Calculated properties

formula  case  method  remark  result
MoOCl3* → MoOCl2* + Cl* on Mo(110) precovered with 10.7 CO/nm²  cell cross-section 1.12 nm^2  harmonic transition-state theory on r2SCAN+rVV10//rev-vdW-DF2  the same calculation in rev-vdW-DF2 missed its lab check on clean surfaces' barriers; an adsorbed state may be short-lived; it may split as it lands; the saddle has no imaginary mode on a rigid slab; may be too fast, as any rise to the separated fragments isn't counted  log10 of the forward rate constant in s⁻¹ (200 °C) 13.0; log10 of the forward rate constant in s⁻¹ (300 °C) 13.1; log10 of the forward rate constant in s⁻¹ (400 °C) 13.1
amorphous In-Ga-Zn oxide (In:Ga:Zn = 2:3:1)  O atom (bonded to 2 Ga; 3.48 Å from the defect) at interstitial H (charge -1; as a hydroxyl; nearest metals Ga at 2.4 Å, Ga at 2.8 Å, Zn at 2.8 Å, In at 2.9 Å and In at 3.1 Å)  DFT (r2SCAN)  such values missed their lab check; a learned potential made the glass; it may ionize in a larger cell; metals trap two of the electrons, and in HSE06 such forms are almost never as stable as charge +1; includes a lasting rearrangement of the glass; the sign means little, as η is near 1  quadrupole coupling C_Q of ¹⁷O 4.44 MHz; field-gradient asymmetry η 0.92
reaction of HCl with In(OH)F(H2O)–NHIn(OH)2(H2O) (model compound for InN) that cleaves the In–N linkage in aqueous solution  with 3 extra waters treated explicitly, 1 mol L⁻¹ preassembled etchant, metal first coordinates the incoming group  ωB97M-V/C-PCM//B3LYP-D4  this method missed its lab check; the change with temperature is unreliable; the metal has fewer neighbors than in many solids, so may react far more easily than its film; the metal may hold too few waters; ωB97M-V's barriers on metals are below measured ones; forms with a further bridge, which can be much lower, were left out  log10 of the Eyring rate per bond in s⁻¹ (80 °C, 1 mol/L of preassociated etchant) 2.2
amorphous In-Ga mixed oxide with a molar In-to-Ga ratio of 3:1  O atom (neighbours Ga at 1.89 Å (which has 4 O), Ga at 1.91 Å (3 O), In at 2.38 Å (6 O), In at 2.44 Å (7 O); 3.16 Å from the defect) at an O vacancy with one H 2.6 Å away (charge 0; as H on metal; the missing O was bonded to 2 In and 1 Ga; the metals nearest to the vacant site are Ga at 1.9 Å, In at 2.3 Å, In at 2.3 Å, Ga at 3.0 Å and In at 3.4 Å)  DFT (r2SCAN)  a learned potential made the glass; this form is never the stable one in HSE06  net s spin on the atom (in its PAW sphere) 0.004 electrons; net p spin on the atom (in its PAW sphere) 0.051 electrons